DFT results

| Formula | Space group | Theory | Result |
|---|---|---|---|
| NiPd₅Al₆ | Immm, #71 | r²SCAN | interband ε2 at 0.5 eV 28; interband ε2 at 0.75 eV 7.0; interband ε2 at 1 eV 3.2; interband ε2 at 1.25 eV 1.9; interband ε2 at 1.5 eV 1.3; interband ε2 at 2 eV 2.6 |
| La3AcCu2O8 | P4mm | r2SCAN shifted to the HSE06 gap | no(589 nm) 2.73; RI at 589 nm (along c) 2.04 |
| Ta2Ni3Ir3 | Pmmm | r²SCAN | unscreened Drude plasma frequency ħω_p 3.48 eV; smallest eigenvalue of the unscreened plasma frequency tensor 3.36 eV; lowest-energy plasmon 16.15 eV; solar absorptance αs (opaque) 40 %; fraction of daylight transmitted by a 10-nm-thick film 10 %; bandwidth of hyperbolic dispersion 0.00 eV |
| C₁₆H₁₀Br₁₂ | P1̄, #2 | r2SCAN+rVV10 | elastic modulus c24 0.1 GPa; elastic modulus c25 -2.0 GPa; elastic modulus c26 2.3 GPa; elastic modulus c34 0.9 GPa; elastic modulus c35 -0.4 GPa; elastic modulus c36 0.3 GPa |
| MoRuSi | Pnma, #62 | r²SCAN | reflectivity (450 nm) 57 %; reflectivity (550 nm) 61 %; reflectivity (633 nm) 61 %; reflectivity (650 nm) 60 % |
| Cu₅AuZnGa₂ | Cmc2₁, #36 | r²SCAN | number of 4s electrons per gallium atom in filled states 1.4; band center ε_4s − EF of occupied Ga states -6.87 eV; number of 4p electrons per gallium atom in filled states 2.7; band center ε_4p − EF of occupied Ga states -3.98 eV |
| C10H18I2O4Sn | C2/c | r2SCAN+rVV10 | mean net atomic charge of Sn from Bader analysis 1.66 e; mean net atomic charge of H from Bader analysis 0.05 e; mean net atomic charge of C from Bader analysis 0.33 e; mean net atomic charge of O from Bader analysis -1.20 e; mean net atomic charge of I from Bader analysis -0.54 e |
| C28H20N2O4 | P-1 | r2SCAN+rVV10 shifted to the HSE06 gap | n at 589 nm along the indicatrix axis 22° from the crystallographic c axis 1.70; principal refractive index at 589 nm (28° from b) 2.00; 589 nm refractive index along an indicatrix axis inclined at 31° to a 2.24 |
| BiCu₅S₄ | Pmmn, #59 | r²SCAN | E_form -0.18 eV atom⁻¹ |
| β-lithium hexafluorotitanate(III) | - | HSE | maximum absolute local magnetic moment on Ti (atomic-sphere integration) 0.71 μ_B |
| Lu(SeO₃)F | P2₁/c, #14 | r²SCAN | E_form -2.54 eV atom⁻¹ |
| Ti₃ZnN | Cmcm, #63 | r²SCAN | number of 3d electrons per titanium atom in filled states 2.9; band center ε_3d − EF of occupied Ti states -1.81 eV; number of 3d electrons per zinc atom in filled states 9.9; band center ε_3d − EF of occupied Zn states -7.21 eV; number of 2p electrons per nitrogen atom in filled states 4.2; band center ε_2p − EF of occupied N states -5.28 eV |
| BaAg₄Sb₂ | P4₂/mnm, #136 | r²SCAN | reflectivity (450 nm) 49 %; reflectivity (550 nm) 50 %; reflectivity (633 nm) 52 %; reflectivity (650 nm) 52 % |
| Ti₃NiPt₂GaAl₂ | Amm2, #38 | r²SCAN | elastic modulus c11 179 GPa; elastic modulus c12 145 GPa; elastic modulus c13 143 GPa; elastic modulus c22 277 GPa; elastic modulus c23 112 GPa; elastic modulus c33 278 GPa |
| Cr3Se2S2 | C2/m | r²SCAN | worst-axis resistivity scaling figure of merit ρ0 × λ 120 ×10⁻¹⁶ Ω m²; spin polarization P of the electric current 100 % |
| ZrNi2P2 | P-3m1 | r²SCAN | reflectivity (450 nm) 43 %; reflectivity (550 nm) 44 %; reflectivity (633 nm) 46 %; reflectivity (650 nm) 46 % |